## Co(iPr-dad)2 adsorbed on Co/Si-terminated CoSi(100) precovered with 15.4 Si per nm², 1.56 nm² cell, iPr-dad: 1,4-diisopropyl-1,4-diazabutadiene
RPBE//rev-vdW-DF2 results
remark: the same calculation in rev-vdW-DF2 missed its lab check on clean surfaces; the surface itself rearranges; an adsorbed state may be short-lived; the layer is metastable; it binds differently on the clean surface
ΔΔE_ads vs. clean surface (positive = weaker binding): -0.66 eV

## O2 on Rh(211) with 5.6 preadsorbed Cl atoms per nm², simulation cell of 1.07 nm² in the surface plane
r2SCAN+rVV10//rev-vdW-DF2 results
remark: the same calculation in rev-vdW-DF2 missed its lab check on clean surfaces; an adsorbed state may be short-lived; it may split as it lands; the slab's lower magnetic state isn't used
ΔΔE_ads vs. clean surface (positive = weaker binding): 1.04 eV

## Al(CH3)3 adsorbed on Al-terminated RuAl(100) precovered with 1.9 chd per nm², 1.61 nm² cell, chd: 1,3-cyclohexadiene
r2SCAN+rVV10//rev-vdW-DF2 results
remark: the same calculation in rev-vdW-DF2 missed its lab check on clean surfaces; the clean surface's cell may differ in width
ΔΔE_ads vs. clean surface (positive = weaker binding): -0.07 eV

## Ni(cyclo[C(CHCH3)CHCHCHCH]) adsorbed on Ni-terminated δ-Ni2Si(100) (axes b < a < c) precovered with 15.3 Si per nm², simulation cell of 1.05 nm² in the surface plane
r2SCAN+rVV10//rev-vdW-DF2 results
remark: the same calculation in rev-vdW-DF2 missed its lab check on clean surfaces; it binds differently on the clean surface
ΔΔE_ads vs. clean surface (positive = weaker binding): 0.86 eV

## Ir(C2H4)2(acac) adsorbed on the (111) facet of iridium precovered with 7.4 O per square nanometre, 1.61 nm² cell, acac: acetylacetonate
r2SCAN+rVV10//rev-vdW-DF2 results
remark: the same calculation in rev-vdW-DF2 missed its lab check on clean surfaces; it may split as it lands
ΔΔE_ads vs. clean surface (positive = weaker binding): 0.76 eV

## CH3CH2O adsorbed on Mo(110) precovered with 2.3 (EtCp) per nm², 1.75 nm² cell
RPBE//rev-vdW-DF2 results
remark: the same calculation in rev-vdW-DF2 missed its lab check on clean surfaces; the clean surface's cell may differ in width
ΔΔE_ads vs. clean surface (positive = weaker binding): 0.59 eV

## RuO(EtCp) adsorbed on Ru(10-15) precovered with 11.8 O per nm², simulation cell of 1.35 nm² in the surface plane
r2SCAN+rVV10//rev-vdW-DF2 results
remark: the same calculation in rev-vdW-DF2 missed its lab check on clean surfaces; the layer rearranges into a higher form than its reference, and a lower one may exist; an adsorbate's ring lies on the surface, and has nearly left its metal; the search may have missed a lower arrangement of the layer; it binds differently on the clean surface
ΔΔE_ads vs. clean surface (positive = weaker binding): 3.11 eV

## Cu(P(CH3)3)(acac) adsorbed on Al-terminated θ-CuAl2(001) precovered with 21.9 Cu per nm², 1.83 nm² cell, acac: acetylacetonate
rev-vdW-DF2 results
remark: this method missed its lab check on clean surfaces; the surface itself rearranges; a bond is so stretched that an adsorbate may be little more than its pieces; the layer rearranges into a lower form than its reference; an adsorbed state may be short-lived; it may split as it lands; the layer is metastable; the clean surface was searched harder than the layer
ΔΔE_ads vs. clean surface (positive = weaker binding): 0.90 eV

## SiH3Cl adsorbed on the CH2CHCH2-precovered (1.7 nm⁻²), Ni/Si-terminated NiSi(111) surface, simulation cell of 1.16 nm² in the surface plane
rev-vdW-DF2 results
remark: this method missed its lab check on clean surfaces; it binds differently on the clean surface
ΔΔE_ads vs. clean surface (positive = weaker binding): -0.16 eV

## SiH3N(CH3)2 on the Si-terminated (111) surface of CoSi2 precovered with 9.0 Cl/nm², simulation cell of 1.12 nm² in the surface plane
optB88-vdW//rev-vdW-DF2 results
remark: the same calculation in rev-vdW-DF2 missed its lab check on clean surfaces; the surface itself rearranges; may include a further rebuilding of the surface; it binds differently on the clean surface
ΔΔE_ads vs. clean surface (positive = weaker binding): 0.49 eV

## SiHI2 adsorbed on the CH3-precovered Si-terminated NbSi2(10-12) surface (7.8 CH3/nm²), simulation cell of 1.53 nm² in the surface plane
r2SCAN+rVV10//rev-vdW-DF2 results
remark: the same calculation in rev-vdW-DF2 missed its lab check on clean surfaces; the surface itself rearranges; the layer rearranges into a higher form than its reference, and a lower one may exist; an adsorbate has partly split; an adsorbed state may be short-lived; may include a further rebuilding of the surface
ΔΔE_ads vs. clean surface (positive = weaker binding): 0.90 eV

## atomic H adsorbed on Si-terminated C54-TiSi2(111) precovered with 1.7 C6H6 per nm², simulation cell of 1.82 nm² in the surface plane
rev-vdW-DF2 results
remark: this method missed its lab check on clean surfaces; the clean surface's cell may differ in width
ΔΔE_ads vs. clean surface (positive = weaker binding): 0.01 eV

## MoCl5 adsorbed on Si-terminated tetragonal MoSi2(112) precovered with 3.2 N(CH3)2 per nm², 1.24 nm² cell
optB88-vdW//rev-vdW-DF2 results
remark: the same calculation in rev-vdW-DF2 missed its lab check on clean surfaces; an adsorbed state may be short-lived
ΔΔE_ads vs. clean surface (positive = weaker binding): 0.88 eV

## Co(CO)2 adsorbed on the CO-precovered (6.6 nm⁻²), Al/Co-terminated CoAl(110) surface, simulation cell of 0.91 nm² in the surface plane
rev-vdW-DF2 results
remark: this method missed its lab check on clean surfaces; the program warned about an electronic state; the layer rearranges into a higher form than its reference, and a lower one may exist; a ligand is bound by another atom than usual
ΔΔE_ads vs. clean surface (positive = weaker binding): 1.12 eV

## SiH2I on the Si-terminated (110) surface of Mo3Si precovered with 14.8 F/nm², simulation cell of 1.35 nm² in the surface plane
r2SCAN+rVV10//rev-vdW-DF2 results
remark: the same calculation in rev-vdW-DF2 missed its lab check on clean surfaces; the surface itself rearranges; the layer rearranges into a lower form than its reference; an adsorbed state may be short-lived; the layer has a lower arrangement that the search missed; may include a further rebuilding of the surface; the clean surface was searched harder than the layer
ΔΔE_ads vs. clean surface (positive = weaker binding): 1.20 eV

## SiH4 adsorbed on the silicon-terminated (112) face of tetragonal WSi2 already covered with 14.5 oxygen atoms per square nanometer, simulation cell of 1.24 nm² in the surface plane
rev-vdW-DF2 results
remark: this method missed its lab check on clean surfaces; the surface itself rearranges; the layer has a lower arrangement that the search missed; may include a further rebuilding of the surface; it binds differently on the clean surface
ΔΔE_ads vs. clean surface (positive = weaker binding): -0.11 eV